Calculated properties

K2Li(NH2)3 (P42/m), holes by HSE06 + spin-orbit coupling (remark: The holes are so heavy that they may hop rather than move in bands, which the calculation assumes) => S at carrier concentration 1e+18 cm⁻³ and T = 600 K 826 uV/K, S at carrier concentration 1e+19 cm⁻³ and T = 600 K 627 uV/K, S at carrier concentration 1e+20 cm⁻³ and T = 600 K 429 uV/K, S at carrier concentration 1e+21 cm⁻³ and T = 600 K 230 uV/K
Sr₂Mg(BO₃)₂ (C2/m), p-type carriers by r2SCAN + spin-orbit coupling => S at carrier concentration 1e+18 cm⁻³ and T = 600 K 737 uV/K, S at carrier concentration 1e+19 cm⁻³ and T = 600 K 538 uV/K, S at carrier concentration 1e+20 cm⁻³ and T = 600 K 341 uV/K, S at carrier concentration 1e+21 cm⁻³ and T = 600 K 154 uV/K
cubic diamond (C), p-type carriers by HSE06 + spin-orbit coupling => S at carrier concentration 1e+18 cm⁻³ and T = 600 K 615 uV/K, S at carrier concentration 1e+19 cm⁻³ and T = 600 K 417 uV/K, S at carrier concentration 1e+20 cm⁻³ and T = 600 K 225 uV/K, S at carrier concentration 1e+21 cm⁻³ and T = 600 K 73 uV/K
Cd₄OF₆ (P4₂/nmc), electron carriers by HSE06 + spin-orbit coupling => S at carrier concentration 1e+18 cm⁻³ and T = 600 K -461 uV/K, S at carrier concentration 1e+19 cm⁻³ and T = 600 K -267 uV/K, S at carrier concentration 1e+20 cm⁻³ and T = 600 K -101 uV/K
TlAgSe (Pnma), holes by HSE06 + spin-orbit coupling => S at carrier concentration 1e+18 cm⁻³ and T = 600 K 651 uV/K, S at carrier concentration 1e+19 cm⁻³ and T = 600 K 453 uV/K, S at carrier concentration 1e+20 cm⁻³ and T = 600 K 259 uV/K, S at carrier concentration 1e+21 cm⁻³ and T = 600 K 103 uV/K
Cu₂CdSnTe₃S (Cm), p-type carriers by HSE06 + spin-orbit coupling => S at carrier concentration 1e+18 cm⁻³ and T = 600 K 538 uV/K, S at carrier concentration 1e+19 cm⁻³ and T = 600 K 353 uV/K, S at carrier concentration 1e+20 cm⁻³ and T = 600 K 185 uV/K, S at carrier concentration 1e+21 cm⁻³ and T = 600 K 77 uV/K
Ag₂AuPS₄ (Fmm2), electron carriers by HSE06 + spin-orbit coupling => S at carrier concentration 1e+18 cm⁻³ and T = 600 K -448 uV/K, S at carrier concentration 1e+19 cm⁻³ and T = 600 K -258 uV/K, S at carrier concentration 1e+20 cm⁻³ and T = 600 K -131 uV/K, S at carrier concentration 1e+21 cm⁻³ and T = 600 K -71 uV/K
YPS (Pnma), p-type carriers by HSE06 + spin-orbit coupling => S at carrier concentration 1e+18 cm⁻³ and T = 600 K 667 uV/K, S at carrier concentration 1e+19 cm⁻³ and T = 600 K 474 uV/K, S at carrier concentration 1e+20 cm⁻³ and T = 600 K 280 uV/K, S at carrier concentration 1e+21 cm⁻³ and T = 600 K 117 uV/K
AgAlGe₂O₆ (C2/c), electron carriers by r2SCAN + spin-orbit coupling => S at carrier concentration 1e+18 cm⁻³ and T = 600 K -470 uV/K, S at carrier concentration 1e+19 cm⁻³ and T = 600 K -275 uV/K, S at carrier concentration 1e+20 cm⁻³ and T = 600 K -108 uV/K
RbAu(SeO₄)₂ (C2/m), p-type carriers by r2SCAN + spin-orbit coupling (remark: The holes are so heavy that they may hop rather than move in bands, which the calculation assumes) => S at carrier concentration 1e+18 cm⁻³ and T = 600 K 791 uV/K, S at carrier concentration 1e+19 cm⁻³ and T = 600 K 592 uV/K, S at carrier concentration 1e+20 cm⁻³ and T = 600 K 393 uV/K, S at carrier concentration 1e+21 cm⁻³ and T = 600 K 188 uV/K
CaSnS₂ (P2₁/m), electron carriers by HSE06 + spin-orbit coupling => S at carrier concentration 1e+18 cm⁻³ and T = 600 K -415 uV/K, S at carrier concentration 1e+19 cm⁻³ and T = 600 K -227 uV/K, S at carrier concentration 1e+20 cm⁻³ and T = 600 K -90 uV/K
NaHg₂O₂I (P6₂22), electron carriers by HSE06 + spin-orbit coupling => S at carrier concentration 1e+18 cm⁻³ and T = 600 K -485 uV/K, S at carrier concentration 1e+19 cm⁻³ and T = 600 K -290 uV/K, S at carrier concentration 1e+20 cm⁻³ and T = 600 K -119 uV/K